DFT results

DFT (r2SCAN) run on ScZr6Zn2 (C2/m) finished: Sc 3d PDOS at E_F (states/eV/Sc atom) = 0.87, Zr 4d PDOS at E_F (states/eV/Zr atom) = 0.95, Zn 3d PDOS at E_F (states/eV/Zn atom) = 0.013
DFT (r2SCAN) run on Hf₃MnCo₂ (P4/mmm, tetragonal) finished: Hf 5d PDOS at E_F (states/eV/Hf atom) = 0.36, Mn 3d PDOS at E_F (states/eV/Mn atom) = 0.96, Co 3d PDOS at E_F (states/eV/Co atom) = 0.19